Computed values

* BaPbSe₂ [P4/mmm]: GGA-PBEsol (remark: doubtful: the cell and its end members may not have kept one structure) enthalpy of mixing ΔH_mix from the Fm3̄m end members BaSe and PbSe 29.61 meV atom⁻¹